Calculated properties

Task: estimate the r2SCAN on HSE06 geometries result for the (H$_{i}$–Si$_{Hf}$) defect complex in o-HfO$_{2}$ [Pca2$_{1}$, No. 29] (charge 0, spin 1/2, about C1 symmetry, nucleus: O with 1 Si at 1.64 Å and 2 Hf at 2.12 to 2.23 Å, 1.64 Å from the atom with the most spin) (remark: this charge is never the stable one; the electron may be partly the host's own).
Answer: ¹⁷O quadrupolar coupling constant C$_{Q}$ 3.16 MHz and N↑ − N↓ in the atom's Voronoi cell 0.030 electrons